DFT results

m-hafnium oxide, As_O defect, 3-fold O site, q = +5, relaxed to an off-site As_i–V_O-like geometry; PBEsol; distance from As to O (the 4th nearest O among the neighbors of As and of its starting site) 2.10 Å; stretching force constant between As and O (the 4th nearest O among the neighbors of As and of its starting site) 0.6 eV/Å²; distance from As to Hf (the nearest Hf among the neighbors of As and of its starting site) 2.67 Å; stretching force constant between As and Hf (the nearest Hf among the neighbors of As and of its starting site) 9.1 eV/Å²; distance from As to Hf (the 2nd nearest Hf among the neighbors of As and of its starting site) 3.09 Å; stretching force constant between As and Hf (the 2nd nearest Hf among the neighbors of As and of its starting site) 4.1 eV/Å²